First-principles data

## SnSe2 [Fd-3m]
r²SCAN results
remark: doubtful: it includes the strain energy of another functional's geometry
ΔH<sub>f</sub>: -0.42 eV/atom
expt.: SnSe2 (P-3m1): formation enthalpy -124.7 kJ/mol (298 K)

## AlIn4GaSe6, sheet
PBE+D3 results
remark: doubtful
EA: 4.22 eV

## NbTe₄W [No. 187], neutral V(Te) center (next to 3 W), supercell of 24 atoms
PBEsol results
remark: doubtful
electronic DOS in a window of about ±0.4 eV centered on the Fermi energy: 0.553 states/eV per atom

## CaMnFeAs2 [I-4m2]
PBEsol results
remark: doubtful
c: 11.58 Å

## NiPtCo<sub>2</sub> [Pmmm], neutral hydrogen in an interstitial position, 32-site supercell
PBEsol results
maximum host-atom displacement Δr<sub>max</sub>: 0.056 Å

## MoPBr, sheet
HSE06 results
remark: doubtful
VBM depth below vacuum: 3.71 eV

## SnSSe [P2<sub>1</sub>/m]
r2SCAN+D3(BJ) results
volume: 24.7 Å³ per atom

## (100) CuLaOTe surface [P4/nmm], 8.3 Å thick film
MS2 results
computed minimum direct band gap: 1.315 eV
expt.: bulk CuLaOTe (P4/nmm): band gap 2.31 eV (298 K, bulk sample)

## alpha-LiH<sub>2</sub>N, neutral lithium vacancy defect (13-fold site), 32-site supercell
PBEsol results
cell spin magnetic moment: 1 Bohr magnetons

## (0001) Al<sub>2</sub>S<sub>3</sub> surface [R-3c], 8.2 Å thick film
PET-OMat-S (machine-learned potential) results
γ<sub>surf</sub>: 0.01 J m-2

## (001) cubic ZrOS surface, 8.5 Å thick film
HSE06@PBE results
EA: 2.27 eV

## (010) ZnCd<sub>3</sub>Se<sub>2</sub>Te<sub>2</sub> surface [Cm], 6.6 Å thick film
PW91 results
VBM depth below vacuum: 5.47 eV